Simulation summary

At the DFT-HSE06 level, a (110) film of ZnAl3 (about 8 Å thick ({100} on the underlying cubic axes), with Ga for the outermost Al) shows a calculated bandgap energy of 0.00 eV. According to DFT-HSE06, the (010) surface plane of Na3Fr2Br5 (space group C2/m, no. 12) (4.7-Å-thick slab) has a calculated bandgap energy of 4.92 eV. At the HISS+SOC level, the (100) surface plane of AgMgRbTe2 (space group I-4m2, no. 119) (9.0-Å-thick slab) (remark: doubtful: the cells may differ in a second way, such as a distortion that only some of them made, so their differences needn't come from the stated change) shows a calculated bandgap energy of 2.35 eV. According to DFT-r2SCAN, Pb8Se3S3Te2 (space group F222, no. 22) (remark: doubtful: the cell's symmetry or starting geometry may have kept it from a lower structure) has a calculated bandgap energy of 0.48 eV.